Simulation summary

When CsYSnCl6 (space group P312, trigonal) (-0.75% isotropic strain within the (0001) plane) is calculated with mBEEF, the energy difference ΔE with respect to the unstrained lattice is 0.493 meV atom⁻¹ and the direction-averaged in-plane stress σ_ip (positive for tension) is -0.234 GPa.
When AgGaGeSeS3 (space group P1, triclinic) is calculated with r2SCAN, the volume per atom is 24 Å^3/atom.
We ran r2SCAN on anatase TiO2 (space group I41/amd) and found that its mean high-frequency relative permittivity is 6.014, its polarization-averaged long-wavelength refractive index is 2.452 and its extraordinary minus ordinary refractive index is -0.090. Experiment gives TiO2 (I41/amd) an electronic permittivity of 6.25 (anatase, single crystal, from square of refractive index), a refractive index of 2.554 (anatase, at 589 nm) and a size of the birefringence of 0.073 (anatase, at 589 nm).
We ran r2SCAN on Na2ZrAs2 (space group P-3m1, trigonal) and found that its formation energy is -0.8 eV atom⁻¹.
When Ba4PtPd (space group C2/m, monoclinic) is calculated with r2SCAN, the volume per atom is 46 Å^3/atom.
When ordered RaSr0.5Ca0.5Br4 (space group C2/m, monoclinic) is calculated with PET-MAD-S 1.6 (machine-learned potential), the formation energy is -2.5 eV atom⁻¹.
We ran PBEsol on HfZrTi2Ge2Si6 (space group C2) and found that its N(E) within ~0.4 eV of E_F is 0.349 states/eV per atom, its modulus of rigidity (Hill average) is 106.0 GPa, its E_Hill is 254.2 GPa, its ω_max(Γ) of the simulation cell is 394.1 cm⁻¹, its energy of mixing ΔE_mix (reference states: HfTiGeSi3 and ZrTiGeSi3, both in space group C2) is 0.059 meV atom⁻¹ and its ν_VRH is 0.199.
We ran LAK on AcLaTl2Se3S (space group Pm) (remark: doubtful: it includes the strain energy of another functional's geometry) and found that its formation energy is -1.7 eV atom⁻¹.
When TaSi5C4Ge2 (space group P3m1, trigonal) is calculated with r2SCAN, the formation energy is 0.2 eV atom⁻¹.
We ran MACE-MPA-0 (machine-learned potential) on Al6N2P2SbAs (space group P1, triclinic) and found that its volume per atom is 18 Å^3/atom.
We ran r2SCAN+D3(BJ)-ATM on CsMg4SbBi2 (space group P4/mmm, tetragonal) (remark: doubtful) and found that its mean high-frequency relative permittivity is 8.502 and its polarization-averaged long-wavelength refractive index is 2.916.
We ran r2SCAN+D3(BJ) on ordered SiSbTe2.5Se0.5 (space group P1, triclinic) and found that its mean nearest-neighbour distance of Se is 2.280 Å.
We ran r2SCAN+D3(BJ) on Sn3PtS6Se2 (space group P3m1, trigonal) (uniaxial [11-20] strain of +2.4%) and found that its calculated band-gap energy is 0.3 eV.
When Pt2IrAg (space group Pmmm, orthorhombic) is calculated with rSCAN (remark: doubtful: it includes the strain energy of another functional's geometry), the formation energy is 0.1 eV atom⁻¹.
When GaAl2As3 (space group C222_1, orthorhombic) is calculated with PBEsol, the directionally averaged hole effective mass (harmonic mean) is 0.184 m_e, the modulus of rigidity (Hill average) is 40.59 GPa, the E_Hill is 102.3 GPa, the ν_VRH is 0.261 and the Vickers hardness (empirical model) is 6.129 GPa.
When RuN2 (space group Pnnm, orthorhombic) (+4.5% strain along [001], no Poisson relaxation) is calculated with PBEsol, the energy difference ΔE with respect to the unstrained lattice is 24.77 meV atom⁻¹ and the σ (uniaxial, tension positive) is 18.99 GPa.